{"compound": "La2NiCu", "space_group": "Amm2, No. 38", "system": "+4.5% shear strain between [100] and [001]", "method": "DFT-PBEsol", "density of states within about 0.2 eV of the Fermi energy [states/eV per atom]": 0.971, "Fermi-surface average of vF [10⁵ m/s]": 2.868, "E(ε) − E(0) [meV/atom]": 1.950, "shear stress σs [GPa]": 0.652}
{"compound": "Mg4GaSn5", "space_group": "P4/mmm, No. 123", "method": "LDA (VWN)", "density of states within about 0.2 eV of the Fermi energy [states/eV per atom]": 0.422}
{"compound": "MnReB8", "space_group": "P2/m", "method": "DFT-r2SCAN", "density of states within about 0.2 eV of the Fermi energy [states/eV per atom]": 0.205, "spin polarisation in the vicinity of the Fermi level [%]": -0.28, "arithmetic mean of the Voigt and Reuss shear moduli [GPa]": 234.9, "aggregate Young's modulus Y (VRH) [GPa]": 554.1, "maximum local spin moment [μB]": 0.845, "Voigt-Reuss-Hill Poisson ratio ν_VRH": 0.179}
{"compound": "Ta3Al4", "space_group": "Immm, No. 71", "method": "MS-PBEl", "density of states within about 0.2 eV of the Fermi energy [states/eV per atom]": 0.508}
{"compound": "Sr4CaZn", "space_group": "P4/mmm", "method": "r2SCAN-L", "density of states within about 0.2 eV of the Fermi energy [states/eV per atom]": 1.221}
{"compound": "W2Si3C5", "space_group": "Imm2, No. 44", "system": "+3% uniaxial strain along [010]", "method": "DFT-HSE06", "remark": "doubtful: the cells may differ in a second way, such as a distortion that only some of them made, so their differences needn't come from the stated change", "density of states within about 0.2 eV of the Fermi energy [states/eV per atom]": 0.204}
{"compound": "AgCuF3", "space_group": "Pm-3m, No. 221", "method": "r2SCAN+SOC", "density of states within about 0.2 eV of the Fermi energy [states/eV per atom]": 0.335}
{"compound": "Mg4RuCu3", "space_group": "P4/mmm, No. 123", "method": "DFT-PBEsol", "density of states within about 0.2 eV of the Fermi energy [states/eV per atom]": 0.368, "arithmetic mean of the Voigt and Reuss shear moduli [GPa]": 39.23, "aggregate Young's modulus Y (VRH) [GPa]": 102.6, "single-crystal elastic constant C11 [GPa]": 174.2, "single-crystal elastic constant C12 [GPa]": 16.93, "single-crystal elastic constant C13 [GPa]": 74.71}